Computed values

formula; symmetry; case; functional; result
ZrCoSi; Pnma; (010) surface, 7.6 Å film; r2SCAN; "average nearest-neighbor distance 2.382 Å; film thickness t from the outermost nuclear positions 6.050 Å; shortest interatomic distance 2.228 Å"
Au1 Hf1 Pt2; -; (110)-oriented film, ~12 Å thick, outermost Au replaced by Cu; PBEsol; "average nearest-neighbor distance 2.703 Å; out-of-plane distance between the outermost atoms 9.605 Å; minimum distance d_min from a substitution site to any atom in the rest of the slab 2.651 Å"